Computed values

gas-phase ligand exchange Si(CH3)3(N(CH3)2) + SiH2Cl2 → SiCl(CH3)3 + SiH2ClN(CH3)2 / transition-state theory with Eckart tunneling on r2SCAN-D4//ωB97X-D3(BJ) (remark: not checked against measurements) / log₁₀ of the rate coefficient in cm³ molecule⁻¹ s⁻¹ at 100 °C in the high-pressure limit: -28.8 / log₁₀ of the rate coefficient in cm³ molecule⁻¹ s⁻¹ at 200 °C in the high-pressure limit: -26.2 / log₁₀ of the rate coefficient in cm³ molecule⁻¹ s⁻¹ at 300 °C in the high-pressure limit: -24.6 / log₁₀ of the rate coefficient in cm³ molecule⁻¹ s⁻¹ at 400 °C in the high-pressure limit: -23.3
gas-phase reaction between MoO2Br2 and NH3 yielding the addition product MoO(NH2)(OH)Br2 / transition-state theory with Eckart tunneling on r2SCAN-D4//ωB97X-D3(BJ) (remark: not checked against measurements; may be far slower at low pressure) / log₁₀ of the rate coefficient in cm³ molecule⁻¹ s⁻¹ at 100 °C in the high-pressure limit: -25.4 / log₁₀ of the rate coefficient in cm³ molecule⁻¹ s⁻¹ at 200 °C in the high-pressure limit: -22.9 / log₁₀ of the rate coefficient in cm³ molecule⁻¹ s⁻¹ at 300 °C in the high-pressure limit: -21.3 / log₁₀ of the rate coefficient in cm³ molecule⁻¹ s⁻¹ at 400 °C in the high-pressure limit: -20.1